an O vacancy holding one H in amorphous InGaZnO4 (cooled at 270 K/ps), charge 0, with H bonded to Zn at 1.69 Å, In at 1.94 Å, and 2.39 Å from the nearest O | r2SCAN (remark: a learned potential made the glass) | QB(H): -0.45 e